## α-CsCl (space group Pm-3m), neutral F interstitial, 32-atom cell
r2SCAN results
maximum change in position of a host atom: 0.391 Å

## WMoS3Te (space group P3m1), N substituting for S (site 3 of 3), 1 in 12
LDA results
remark: doubtful: it includes the strain energy of another functional's geometry
substitution energy: 1.3 eV

## rock-salt SnTe (space group Fm-3m), As substituting for Te, 1 in 16
PBEsol results
calculated E_gap (HOMO-LUMO): 0.000 eV

## D03 TaW3 (110) surface, thickness t = 9.0 Å
PET-OMat-S (machine-learned potential) results
surface energy σ: 3.1 J/m2

## TaWS4 (space group P-6m2, No. 187), neutral V_S defect (next to 3 W), vs. pure elements, 24 atoms/cell
rev-vdW-DF2 results
E_form: 3.7 eV

## hexagonal Pd2As
PBEsol results
enthalpy of formation: -0.4 eV/atom

## CdHgS2 (100) surface (space group Pmn21, No. 31), thickness t = 8.5 Å
HSE06@PBE results
calculated direct gap Eg,dir: 2.212 eV

## AlGa5As6 (space group P31m)
MS2 results
volume: 23 A^3/atom